PBEsol on HSE06 geometries gives a Mn-for-Si substitution in 4H-silicon carbide [No. 186] (4H polytype, charge -1, spin 2, on the quasi-cubic site of Si, about Cs symmetry, nucleus: C with 3 Si at 1.85 to 1.87 Å and 1 Mn at 2.01 Å, 2.01 Å from the atom with the most spin) an isotropic ¹³C hyperfine coupling constant of -10.2 MHz, an anisotropic ¹³C HFC A<sub>aniso</sub> (A∥ = A<sub>iso</sub> + 2A_aniso) of -1.15 MHz and a site spin magnetisation (Voronoi-cell integration) of -0.027 electrons.
PBEsol on HSE06 geometries predicts that the complex formed by substitutional N and a lattice vacancy in diamond (carbon) (charge -1, spin 1, about C3v symmetry, nucleus: C with 4 C at 1.54 to 1.56 Å, 2.45 Å from the atom with the most spin, mean of 6 alike) has an isotropic ¹³C hyperfine coupling constant of 14.2 MHz, an anisotropic ¹³C HFC A<sub>aniso</sub> (A∥ = A<sub>iso</sub> + 2A_aniso) of 1.89 MHz and a site spin magnetisation (Voronoi-cell integration) of 0.030 electrons.